Computed values

r²SCAN+D3(BJ) gives PbH₃F₂NOS (P1̄, No. 2) (under 0.5 GPa) a volume of 13.7 Å³ per atom.

r²SCAN gives Ca₂LaInS₄ (Imma, No. 74) (62% unlike-species pairs, Imma ordering) a formation energy of -1.96 eV per atom.

HSE06+D3 gives ZrPtS₄ (C2/m, No. 12) a computed band gap of 1.85 eV.

GGA-PBEsol gives Mg₃Zn₃S₂Se₄ (P3m1, No. 156) a volume of 23.1 Å³ per atom.

MACE-MPA-0 (machine-learned potential) predicts that ScICl (P-1) (remark: doubtful: it includes the strain energy of another functional's geometry) has a formation energy of -1.64 eV per atom.

MACE-MPA-0 (machine-learned potential) gives CsGeO₆I (P312, No. 149) a shear modulus (Hill average) of 17.01 GPa, a Young's modulus (Hill average) of 44.26 GPa, an elastic constant C11 of 127.3 GPa, an elastic constant C12 of 49.56 GPa, an elastic constant C13 of 8.25 GPa and an elastic constant C33 of 33.50 GPa.

r²SCAN gives Ba₂C₂Cl (C2/c, No. 15) a volume of 26.5 Å³ per atom.

DFT-LDA gives CsRb3Pd2H8 (P-4) (at 2 GPa) a mean electron effective mass of 1.02 electron masses.